- HNMe2 adsorbed on zinc-blende ZnS(110), with one H2S for each top Zn, a third of them split into SH and H, coverage 0.82 per nm², intact: r2SCAN+rVV10 (remark: the surface is metastable, as it has a lower form; at best metastable, as a reacted form is lower in r2SCAN+rVV10) total Bader charge summed over the adsorbate atoms, net of nuclear charge 0.00 e, vacuum energy level shift on adsorption -0.11 eV
- SiH4 adsorbed on a silicon-terminated Mo3Si(110) slab precovered with 8.9 chlorine atoms per nm², 1.35 nm² cell: rev-vdW-DF2 q_Bader(ads) 0.01 e, change in work function due to adsorption -0.05 eV, highest unscaled harmonic adsorbate frequency ω_max 2181 cm⁻¹
- DEZ/IrO2(110) (clean surface), coverage 0.83 per nm², intact: r2SCAN+rVV10 (remark: the thin slab distorts; at best metastable, as a reacted form is lower in r2SCAN+rVV10) total Bader charge summed over the adsorbate atoms, net of nuclear charge 0.40 e, adsorbate-induced work function change -0.79 eV
- atomic I adsorbed on Si-terminated CoSi2(111) precovered with 0.7 iPr-dad per nm², 1.49 nm² cell, iPr-dad: 1,4-diisopropyl-1,4-diazabutadiene: rev-vdW-DF2 q_Bader(ads) -0.30 e, change in work function due to adsorption 0.02 eV, highest unscaled harmonic adsorbate frequency ω_max 106 cm⁻¹
- atomic N adsorbed on α-quartz SiO2(0001) with 9.7 F per nm², coverage 0.70 per nm²: r2SCAN+rVV10 (remark: at best metastable, as a reacted form is lower in r2SCAN+rVV10) total Bader charge summed over the adsorbate atoms, net of nuclear charge 0.01 e, vacuum energy level shift on adsorption -0.02 eV, absolute value of the Hirshfeld magnetic moment on the adsorbate 2.92 μB
- NO/fluorinated w-ZnO(10-10) (11.9 F nm⁻²), coverage 0.75 per nm², intact: r2SCAN+rVV10 (remark: the gap nearly closes, so it's sensitive to the cell and method; the surface is metastable, as it has a lower form) total Bader charge summed over the adsorbate atoms, net of nuclear charge 0.01 e, vacuum energy level shift on adsorption -0.15 eV, absolute value of the Hirshfeld magnetic moment on the adsorbate 0.88 μB
- Al(N(CH3)2)3I adsorbed on Al/Cu-terminated θ-CuAl2(101): rev-vdW-DF2 q_Bader(ads) -1.12 e, ΔΦ upon adsorption (1 adsorbate per 1.88 nm²) -0.20 eV, highest unscaled harmonic adsorbate frequency ω_max 3022 cm⁻¹
- SiH2Cl_ad on the Si termination of tetragonal WSi2(112) already bearing Br adatoms at an areal density of 6.4 nm⁻², 1.24 nm² cell: rev-vdW-DF2 (remark: the surface itself rearranges; the layer rearranges into a higher form than its reference, and a lower one may exist; the layer has a lower arrangement that the search missed) q_Bader(ads) 0.04 e, change in work function due to adsorption -0.16 eV, highest unscaled harmonic adsorbate frequency ω_max 2176 cm⁻¹